Computed values

We ran r²SCAN on Ba3V2O3S4 in P63 and found that its electron effective mass for density of states calculations is 6.1 m₀, its 300 K effective density of conduction-band states NC is 3.7e+20 per cm³, its CB1–CB2 separation within the CBM spin channel is 0.21 eV, its opposite-spin CB edge relative to the overall CB minimum is 0.52 eV, its valence-band hole effective mass is 2.2 m₀ and its valence band DOS mass is 6.7 m₀.
When YRb3Sb2O6 in P-3m1, no. 164 is calculated with r²SCAN, the electron effective mass for density of states calculations is 1.5 m₀, the 300 K effective density of conduction-band states NC is 4.4e+19 per cm³, the energy separation to the next conduction band is 0.85 eV, the valence-band hole effective mass is 1.3 m₀, the valence band DOS mass is 1.2 m₀ and the NV (300 K) is 3.3e+19 per cm³.
We ran r²SCAN on NaRaY(BO3)2 in R-3 and found that its electron effective mass for density of states calculations is 0.48 m₀, its 300 K effective density of conduction-band states NC is 8.2e+18 per cm³, its energy separation to the next conduction band is 1.07 eV, its valence-band hole effective mass is 2.0 m₀, its valence band DOS mass is 2.7 m₀ and its NV (300 K) is 1.1e+20 per cm³.
When LiAgTcCl6 in P-31c is calculated with r²SCAN, the electron effective mass for density of states calculations is 7.5 m₀, the 300 K effective density of conduction-band states NC is 5.2e+20 per cm³, the CB1–CB2 separation within the CBM spin channel is 0.00 eV, the valence-band hole effective mass is 2.6 m₀, the valence band DOS mass is 2.4 m₀ and the NV (300 K) is 9.3e+19 per cm³.